First-principles data

WSiC2 in P3m1, +1.5% shear strain between [1-100] and [0001] by DFT-PBEsol -> mean nearest-neighbor separation 1.933 Å, shortest bond length from Si to its first coordination sphere 1.884 Å, largest Si–ligand distance in the first coordination shell 1.928 Å